According to derived from HSE06, and from the study of self-trapping (r2SCAN+rVV10, with the carrier's self-interaction removed), with any spin-orbit correction, GeF2 in P212121, orthorhombic has a computed band gap (including any spin-orbit correction) minus the self-trapped hole level depth of 2.07 eV.
According to derived from HSE06, and from the study of self-trapping (r2SCAN+rVV10, with the carrier's self-interaction removed), with any spin-orbit correction, MgV2Si21O48 in C2 has a computed band gap (including any spin-orbit correction) minus the self-trapped hole level depth of 1.62 eV.
At the derived from HSE06, and from the study of self-trapping (r2SCAN, with the carrier's self-interaction removed), with any spin-orbit correction level, BaLa2O4 (barium lanthanum oxide) in P1, triclinic shows a computed band gap (including any spin-orbit correction) minus the self-trapped hole level depth of 2.86 eV.
At the derived from HSE06, and from the study of self-trapping (r2SCAN, with the carrier's self-interaction removed), with any spin-orbit correction level, K3ZnH5 (potassium zinc hydride) in I4/mcm, tetragonal shows a computed band gap (including any spin-orbit correction) minus the self-trapped hole level depth of 3.38 eV.
According to derived from HSE06, and from the study of self-trapping (r2SCAN, with the carrier's self-interaction removed), with any spin-orbit correction, beta-NaAlO2 has a computed band gap (including any spin-orbit correction) minus the self-trapped hole level depth of 3.72 eV.
At the derived from HSE06, and from the study of self-trapping (r2SCAN+rVV10, with the carrier's self-interaction removed), with any spin-orbit correction level, KTeF5 in P4/nmm shows a computed band gap (including any spin-orbit correction) minus the self-trapped hole level depth of 2.56 eV.
According to derived from HSE06, and from the study of self-trapping (r2SCAN+rVV10, with the carrier's self-interaction removed), with any spin-orbit correction, α-ZnC2O4·2H2O has a computed band gap (including any spin-orbit correction) minus the self-trapped hole level depth of 1.98 eV.
According to derived from HSE06, and from the study of self-trapping (r2SCAN+rVV10, with the carrier's self-interaction removed), with any spin-orbit correction, Mg4Zn4P12ON24 in P-43m, cubic has a computed band gap (including any spin-orbit correction) minus the self-trapped hole level depth of 1.64 eV.
At the derived from HSE06, and from the study of self-trapping (r2SCAN+rVV10, with the carrier's self-interaction removed), with any spin-orbit correction level, SnP4O11 in C2/m, monoclinic shows a computed band gap (including any spin-orbit correction) minus the self-trapped hole level depth of 2.86 eV.
At the derived from HSE06, and from the study of self-trapping (r2SCAN+rVV10, with the carrier's self-interaction removed), with any spin-orbit correction level, C6H5O3N in P21, monoclinic shows a computed band gap (including any spin-orbit correction) minus the self-trapped hole level depth of 1.87 eV.
At the derived from HSE06, and from the study of self-trapping (r2SCAN+rVV10, with the carrier's self-interaction removed), with any spin-orbit correction level, Cs4HfSeS3 in P-43n shows a computed band gap (including any spin-orbit correction) minus the self-trapped hole level depth of 2.99 eV.
According to derived from HSE06, and from the study of self-trapping (r2SCAN+rVV10, with the carrier's self-interaction removed), with any spin-orbit correction, Sb4Si3O12 in I-43d has a computed band gap (including any spin-orbit correction) minus the self-trapped hole level depth of 3.90 eV.
According to derived from HSE06, and from the study of self-trapping (r2SCAN+rVV10, with the carrier's self-interaction removed), with any spin-orbit correction, KHTe2O6F2 in P1 has a computed band gap (including any spin-orbit correction) minus the self-trapped hole level depth of 1.53 eV.
According to derived from HSE06, and from the study of self-trapping (r2SCAN, with the carrier's self-interaction removed), with any spin-orbit correction, GaAs3O9 in P21/c, monoclinic has a computed band gap (including any spin-orbit correction) minus the self-trapped hole level depth of 2.33 eV.
At the derived from HSE06+D3, and from the study of self-trapping (r2SCAN+rVV10, with the carrier's self-interaction removed), with any spin-orbit correction level, CuAlCl4 (copper aluminum chloride) in Pbca, orthorhombic shows a computed band gap (including any spin-orbit correction) minus the self-trapped hole level depth of 3.96 eV.
According to derived from HSE06, and from the study of self-trapping (r2SCAN, with the carrier's self-interaction removed), with any spin-orbit correction, Cs8Zn8Mo12O47(O2) in P1, triclinic has a computed band gap (including any spin-orbit correction) minus the self-trapped hole level depth of 2.43 eV.
At the derived from HSE06, and from the study of self-trapping (r2SCAN+rVV10, with the carrier's self-interaction removed), with any spin-orbit correction level, ordered K0.5Na0.5S2 in I-42d, tetragonal shows a computed band gap (including any spin-orbit correction) minus the self-trapped hole level depth of 1.91 eV.
At the derived from HSE06, and from the study of self-trapping (r2SCAN, with the carrier's self-interaction removed), with any spin-orbit correction level, Na2Ca3(O2)4 in C2/c, monoclinic shows a computed band gap (including any spin-orbit correction) minus the self-trapped hole level depth of 1.85 eV.
At the derived from HSE06, and from the study of self-trapping (r2SCAN, with the carrier's self-interaction removed), with any spin-orbit correction level, clinopyroxene MgGeO3 in C2/c, monoclinic shows a computed band gap (including any spin-orbit correction) minus the self-trapped hole level depth of 2.55 eV.
According to derived from HSE06, and from the study of self-trapping (r2SCAN, with the carrier's self-interaction removed), with any spin-orbit correction, V2O4(SeO3) in P212121 has a computed band gap (including any spin-orbit correction) minus the self-trapped hole level depth of 1.56 eV.
At the derived from HSE06, and from the study of self-trapping (r2SCAN, with the carrier's self-interaction removed), with any spin-orbit correction level, Cs2CuAlCl2F4 in P21/m, monoclinic shows a computed band gap (including any spin-orbit correction) minus the self-trapped hole level depth of 1.28 eV.
According to derived from HSE06, and from the study of self-trapping (r2SCAN+rVV10, with the carrier's self-interaction removed), with any spin-orbit correction, GaSi2O4(AsO4) in P32, trigonal has a computed band gap (including any spin-orbit correction) minus the self-trapped hole level depth of 3.12 eV.
According to derived from HSE06, and from the study of self-trapping (r2SCAN, with the carrier's self-interaction removed), with any spin-orbit correction, Li3CuCl4 (lithium copper chloride) in Pmn21, orthorhombic has a computed band gap (including any spin-orbit correction) minus the self-trapped hole level depth of 3.64 eV.
At the derived from HSE06, and from the study of self-trapping (r2SCAN, with the carrier's self-interaction removed), with any spin-orbit correction level, Li2Ba2(O2)3 in P-1, triclinic shows a computed band gap (including any spin-orbit correction) minus the self-trapped hole level depth of 1.58 eV.
At the derived from HSE06, and from the study of self-trapping (r2SCAN, with the carrier's self-interaction removed), with any spin-orbit correction level, Ba3Hf2O6(O2) in C2/m, monoclinic shows a computed band gap (including any spin-orbit correction) minus the self-trapped hole level depth of 2.45 eV.
According to derived from HSE06, and from the study of self-trapping (r2SCAN, with the carrier's self-interaction removed), with any spin-orbit correction, ZnSeO3 in Pnma has a computed band gap (including any spin-orbit correction) minus the self-trapped hole level depth of 3.76 eV.
According to derived from HSE06, and from the study of self-trapping (r2SCAN, with the carrier's self-interaction removed), with any spin-orbit correction, In2SiF6 in Fm-3m, cubic has a computed band gap (including any spin-orbit correction) minus the self-trapped hole level depth of 0.45 eV.
At the derived from HSE06, and from the study of self-trapping (r2SCAN, with the carrier's self-interaction removed), with any spin-orbit correction level, Na23AgSi12O36 in P1, triclinic shows a computed band gap (including any spin-orbit correction) minus the self-trapped hole level depth of 2.15 eV.
At the derived from HSE06, and from the study of self-trapping (r2SCAN+rVV10, with the carrier's self-interaction removed), with any spin-orbit correction level, BaMgO2 (barium magnesium oxide) in P3121, trigonal shows a computed band gap (including any spin-orbit correction) minus the self-trapped hole level depth of 3.37 eV.
At the derived from HSE06, and from the study of self-trapping (r2SCAN, with the carrier's self-interaction removed), with any spin-orbit correction level, HgBeF4 (mercury beryllium fluoride) in I41/a, tetragonal shows a computed band gap (including any spin-orbit correction) minus the self-trapped hole level depth of 1.19 eV.
At the derived from HSE06, and from the study of self-trapping (r2SCAN+rVV10, with the carrier's self-interaction removed), with any spin-orbit correction level, TlSbF6 in R-3, rhombohedral shows a computed band gap (including any spin-orbit correction) minus the self-trapped hole level depth of 2.87 eV.
At the derived from HSE06, and from the study of self-trapping (r2SCAN, with the carrier's self-interaction removed), with any spin-orbit correction level, RbK2Li3Cu3(PO4)3 in P1, triclinic shows a computed band gap (including any spin-orbit correction) minus the self-trapped hole level depth of 1.88 eV.